First-principles data

With a mean-field microkinetic model on r2SCAN+rVV10//rev-vdW-DF2 (worse than guessing on published processes), we obtain for thermal ALD of Ir on Ir(111) using sequential pulses of CpIr(C2H4)2, O2 and CH3OH (doses: 10 Pa for 2 s then 100 Pa for 10 s then 100 Pa for 10 s, with 5 s purges) (remark: this model missed its lab check; the model has no sink for the precursor's carbon, so any that stays limits growth; self-limited growth) a net areal density of Ir atoms added per cycle at 300 °C of 0.54 atoms/nm².